Calculated properties

r²SCAN run on InGaZnO₄ with an amorphous structure, Ga atom (bonded to 4 O; 2.81 Å from the defect) at an O vacancy holding two H (charge 0; as two H on metals; the missing O was bonded to 2 In and 1 Ga; nearest metals In at 2.0 Å, Ga at 2.0 Å, In at 2.9 Å, Ga at 3.6 Å and Ga at 3.9 Å) (remark: such values missed their lab check; a learned potential made the glass; includes a lasting rearrangement of the glass) finished: C_Q(⁷¹Ga) = -8.4 MHz, electric field gradient asymmetry parameter = 0.16